Computed values

Ta$_{2}$TiNi [No. 99] was studied in r²SCAN, where its (ρλ)_ab equals 13.01 10⁻¹⁶ Ω m² and its ρλ figure of merit for c-axis transport equals 33.14 10⁻¹⁶ Ω m².

Within PBEsol, MoRhCu$_{2}$ [No. 123] (at the lattice parameters of TiRhCu$_{2}$) is found to have a (ρλ)_ab of 5.213 10⁻¹⁶ Ω m² and a ρλ figure of merit for c-axis transport of 9.836 10⁻¹⁶ Ω m².

Within PBEsol, TiZrCN [No. 160] is found to have a (ρλ)_ab of 10.02 10⁻¹⁶ Ω m² and a ρλ figure of merit for c-axis transport of 9.128 10⁻¹⁶ Ω m².

Within r²SCAN, NbS [P-6m2] is found to have a (ρλ)_ab of 9.557 10⁻¹⁶ Ω m² and a ρλ figure of merit for c-axis transport of 6.188 10⁻¹⁶ Ω m².

Hf$_{2}$Zn [No. 139] was studied in PBEsol, where its (ρλ)_ab equals 10.35 10⁻¹⁶ Ω m² and its ρλ figure of merit for c-axis transport equals 18.43 10⁻¹⁶ Ω m².

Within BEEF-vdW, Ti$_{2}$RhN [No. 166] is found to have a (ρλ)_ab of 6.873 10⁻¹⁶ Ω m² and a ρλ figure of merit for c-axis transport of 17.18 10⁻¹⁶ Ω m².

LuAg$_{2}$ [No. 139] was studied in optPBE-vdW, where its (ρλ)_ab equals 15.14 10⁻¹⁶ Ω m² and its ρλ figure of merit for c-axis transport equals 16.91 10⁻¹⁶ Ω m².

Within r²SCAN, Sc2Ir [I4/mmm] is found to have a (ρλ)_ab of 19.79 10⁻¹⁶ Ω m² and a ρλ figure of merit for c-axis transport of 8.062 10⁻¹⁶ Ω m².